DFT results

Mo₄SeS₃Te₄, neutral molybdenum vacancy (V_{Mo}) (next to 3 S and 3 Te) in a sheet, 36-atom supercell; DFT (LDA) (remark: doubtful: the moment doesn't fit the electron count, so bands are partly filled on this k-mesh); calculated maximum bandgap in the neighbourhood of the Fermi energy: 0.280 eV; calculated energy gap between occupied and unoccupied states: 0.000 eV
Ga2AlPAs2 [P3m1], (11-20) surface, 8.0 Å film; DFT-PBE; CBM depth below vacuum: 4.04 eV